step in which adsorbed CCCH2CH2C(O)O and adsorbed O react to give adsorbed CCCH2CHC(O)O and adsorbed OH on Ir(100)
functional: rev-vdW-DF2
remark: not checked against measurements
reaction energy (each species adsorbed separately): -0.01 eV

Zr–O bond cleavage in the zirconium silicate cluster model Zr(OSiH3)2(OH)–OSiH3 by aqueous H2O2 with the reagent's O–O bond left intact, microsolvated by 3 extra waters, 1 mol/L etchant, metal binds the entering ligand first
functional: B3LYP-D4/C-PCM
remark: this method missed its lab check; the metal has fewer neighbors than in many solids, so may react far more easily than its film; the metal may hold too few waters; ωB97M-V's barriers on metals are below measured ones; forms with a further bridge, which can be much lower, were left out
Gibbs energy rise at 25 °C (between the two points that set ωB97M-V's barrier): 41.7 kJ/mol

initially bare Pd(111), after adsorbing 5.1 F per nm², 0.79 nm² cell
functional: RPBE//r²SCAN+rVV10
remark: its electronic state is in doubt; r2SCAN+rVV10 missed its lab check on level shifts; r2SCAN+rVV10's magnetism here may be an artefact
work function: 6.24 eV
change in work function from the unmodified surface: 1.21 eV

cubic ordered Ga0.875Al0.125As (space group No. 216), Ti replacing Ga (Ti(Ga)), ordered alloy, 24g, As×4 at 2.46 Å on average
functional: hybrid DFT (HSE06)
remark: spin-orbit coupling matters here, and is left out; less sure for a partly filled d or f shell; this method missed its lab check
transition level above valence band (+1/0): 0.32 eV
transition level below conduction band (+1/0): 1.16 eV
transition level above valence band (0/-1): 1.27 eV
transition level below conduction band (0/-1): 0.21 eV

gaseous SbH(NHMe)2, name: hydridobis(methylamido)antimony
functional: G0W0@ωB97X-D3(BJ)//ωB97X-D3(BJ)
binding energy of occupied level 1 (counted from the highest, with levels of like energy grouped): 8.5 eV

HfZrO4 (space group Pc), Al on Hf's site next to Y on Zr's site, polar orthorhombic phase, Hf and Zr in alternate (001) planes, charge -1, spin 1/2, about C1 symmetry, nucleus: Hf with 7 O at 2.03 to 2.28 Å, 4.63 Å from the atom with the most spin
functional: DD-PBE0 on HSE06 geometries
remark: this charge is never the stable one; the isotropic part lacks core polarization
isotropic ¹⁷⁷Hf hyperfine coupling a: 3.34 MHz
axial ¹⁷⁷Hf hyperfine coupling b (A∥ = a + 2b): 0.75 MHz

the first transition state in the aqueous cleavage of the In-O bond of In(OH)2(H2O)-OSn(OH)3 (a cluster model of an oxide of In, Ga, Zn or Sn, such as IGZO or ITO) by H3PO4, 3 further explicit waters, etchant at 1 mol/L, a path on which the metal first binds the new group; at this point: In-O forms
functional: ωB97M-V/SMD//B3LYP-D4
In-O Wiberg bond order (bond to the leaving group): 0.41
In-O Wiberg bond order (forming bond): 0.10

α-cristobalite SiO2(101) with 4.9 single silanols per nm², band of the symmetric C-H stretch of CH3 bonded to N (4 modes per cell) at the reacting site after the step O-Mo(NMe2)3* → O-MoH(NMe2)2* + MeN=CH2 (earlier: Mo(NMe2)4 binds at O-H and loses NMe2 as HNMe2), 1.6 nm² cell
functional: DFT (PBEsol)
remark: not checked against measurements; the product may have lower forms
infrared intensity (per cell, field normal to the surface): 74 km/mol